## Ga2ZnO4 spinel
harmonic phonons in HSE06 (as a correction to r²SCAN's) results
mean phonon frequency by HSE06: 373.4 cm⁻¹
zero-point energy by HSE06: 69.4 meV per atom
lowest phonon among the waves that double the cell (negative if imaginary) by HSE06: 94 cm⁻¹
highest phonon by HSE06: 716 cm⁻¹

## Bi2In3S7 (Cmc21)
G0W0 from r²SCAN results
narrowing of the bands at the Fermi level by G0W0 from r2SCAN: -6 %
occupied bandwidth by G0W0 from r2SCAN: 0.80 eV
quasiparticle weight Z at the Fermi level by G0W0 from r2SCAN: 0.683

## KZr4Se8 (R-3m)
DFT (r2SCAN) results
shear modulus: 14 GPa
Young's modulus: 35 GPa

## CrO5P (P4/n)
r²SCAN+rVV10 results
bulk modulus: 55 GPa

## ZnPdSc(010) slab (Cmcm)
DFT (r2SCAN) results
surface energy: 1.46 J/m2

## Pd5Sr4As3 (P-6m2)
DFT (r2SCAN) results
formation energy: -0.93 eV/atom

## TaHfC2 (R-3m)
G0W0 from r²SCAN results
lifetime of electrons at 2 eV by G0W0: 11.1 fs
inelastic mean free path of electrons at 2 eV by G0W0: 9.5 nm
inelastic mean free path of electrons at 5 eV by G0W0: 1.9 nm
lifetime of holes at 2 eV by G0W0: 15.7 fs
inelastic mean free path of holes at 2 eV by G0W0: 11.8 nm

## SnHgAs2 (I-42d), temperature: 300, grain: 20
Boltzmann equation in PET-MAD, on a structure that the potential relaxed and DFT didn't results
mean width of the phonons, as a share of their frequency, at 300 K by the Boltzmann equation in a learned potential: 1.42 %
share of the lattice thermal conductivity that is tunnelling between modes at 300 K by the Boltzmann equation in a learned potential: 2.79 %
share of the heat-carrying phonons' scattering that is by four-phonon collisions at 300 K by the Boltzmann equation in a learned potential: 28.6 %
free path beyond which half of the heat is carried at 300 K by the Boltzmann equation in a learned potential: 98.9 nm